Calculations on the Ce_Zr defect in AlB2-type ZrB2 (1-in-8 replacement) with PBEsol+SOC yield a density of states within about 0.4 eV of the Fermi level of 0.286 states/eV per atom. Calculations on the Te_Co defect in delafossite PtCoO2 (1-in-7 replacement) with OFR2 yield a density of states within about 0.4 eV of the Fermi level of 0.465 states/eV per atom. With r2SCAN, we obtain for the Ag_Ir defect in Hf2Ir [I4/mcm, tetragonal] (25% Ag doping) a density of states within about 0.4 eV of the Fermi level of 1.006 states/eV per atom. Calculations on MgHf3N [R-3m, rhombohedral] with LAK yield a density of states within about 0.4 eV of the Fermi level of 0.508 states/eV per atom. With LDA, we obtain for the Vac_Te⁰ defect (next to 1 Hf and 2 Nb) in a sheet of Hf2NbTe6 (27-atom host supercell) a density of states within about 0.4 eV of the Fermi level of 0.453 states/eV per atom. Calculations on the Cl_C defect in Ni3InC [R-3m, rhombohedral] (1-in-7 replacement) with PBEsol yield a density of states within about 0.4 eV of the Fermi level of 0.456 states/eV per atom. Calculations on the Te_Se defect (site 3 of 3) in Sb4Se3 [R-3m, rhombohedral] (5.56% Te doping) with r2SCAN yield a density of states within about 0.4 eV of the Fermi level of 0.112 states/eV per atom. With r2SCAN, we obtain for the H_i⁰ defect in Ca2Pd3Au [R-3m, rhombohedral] (24-atom host supercell) a density of states within about 0.4 eV of the Fermi level of 0.384 states/eV per atom.